Simulation summary

At the r²SCAN level, the Sc₃Ru₃GeP₂(112̄1) surface (P6̄2m, No. 189) (RuGe-terminated, with Sc beneath) shows an electron work function of 4.18 eV.
According to r²SCAN, the Ni₄GeSi₃(012) surface (P2₁/m, No. 11) (GeSi₃-terminated, with 4 Ni beneath) has an electron work function of 4.77 eV.
At the r2SCAN+rVV10 level, the CrSn₃Se₆(011̄2) surface (R3, No. 146) (terminated by a half layer of Se, with Se and Sn beneath) shows an electron work function of 4.85 eV.
At the r²SCAN level, the Heusler Ni₂HfSn(111) surface (Hf-terminated, with Ni beneath) shows an electron work function of 3.14 eV.
At the r²SCAN level, the TaMnFeAl(111) surface (F4̄3m, No. 216) (Mn-terminated, with Al beneath) shows an electron work function of 3.19 eV.
According to r²SCAN, the (10-10) surface of YSc6Zr (P-6m2) (ending in YSc over 2 Sc) has an electron work function of 3.32 eV.
At the r²SCAN level, the MgZrZnGa(100) surface (Pmmm, No. 47) (ZnGa-terminated, with MgZr beneath) shows an electron work function of 3.76 eV.
According to r²SCAN, the (110) surface of Fe3N (C2221) (ending in Fe over FeN) has an electron work function of 4.10 eV.
At the r²SCAN level, the MnFe₅(001) surface (Amm2, No. 38) (Fe-terminated, with Fe, Fe and Mn beneath) shows an electron work function of 4.28 eV.
According to r²SCAN, the (11-21) surface of PrCuIn (P-62m) (ending in 2 Cu over 2 Pr) has an electron work function of 3.24 eV.
According to r²SCAN, the Y₂CdGe₂(110) surface (P4/mbm, No. 127) (Y-terminated, with 2 Cd beneath) has an electron work function of 3.41 eV.
At the r2SCAN+rVV10 level, the (100) surface of La3AlO (Pm-3m) (ending in La2O over LaAl) shows an electron work function of 2.72 eV.
At the r²SCAN level, the FeCo₆Al₅(001) surface (Cmmm, No. 65) (terminated by 3 Co, with FeAl₂ beneath) shows an electron work function of 4.31 eV.
At the r²SCAN level, the A-site-ordered perovskite CaPd₃V₄O₁₂(211) surface (O-terminated, with O and O beneath) shows an electron work function of 5.71 eV.
At the r²SCAN level, the Mn₂TiV₃(PO₄)₆(101̄1) surface (R3, No. 146) (O-terminated, with O and PO beneath) shows an electron work function of 7.06 eV.
According to r²SCAN, the (11-22) surface of ScAuAl (P-62c) (ending in Au over Au and Sc) has an electron work function of 3.85 eV.
At the r²SCAN level, the LaRh₆Ge₄(101̄0) surface (P6̄m2, No. 187) (Rh-terminated, with 2 Ge beneath) shows an electron work function of 4.48 eV.
According to r²SCAN, the (010) surface of YMg5Rh6 (Cmmm) (ending in YMgRh2 over Mg2Rh2) has an electron work function of 3.84 eV.
According to r²SCAN, the RuRhZnSn(110) surface (F4̄3m, No. 216) (RuRhZnSn-terminated, with RuRhZnSn beneath) has an electron work function of 4.65 eV.
According to r²SCAN, the CaNi₅(0001) surface (P6/mmm, No. 191) (CaNi₂-terminated, with 3 Ni beneath) has an electron work function of 3.92 eV.
At the r²SCAN level, the La₃AgZn₂(100) surface (P4/mmm, No. 123) (terminated by 3 La, with AgZn₂ beneath) shows an electron work function of 2.96 eV.
According to r²SCAN, the BaIrIn₂(010) surface (Cmcm, No. 63) (Ba-terminated, with 2 In beneath) has an electron work function of 1.98 eV.
According to r²SCAN, the Mg₃Au₂Sn(001) surface (P4/mmm, No. 123) (terminated by a half layer of Sn, with Mg beneath) has an electron work function of 4.42 eV.
According to r²SCAN, the Nb₂Ru₃Ge₂(101̄1) surface (R3m, No. 160) (Ge-terminated, with Ru, Nb, Ru, Ge and Ru beneath) has an electron work function of 4.32 eV.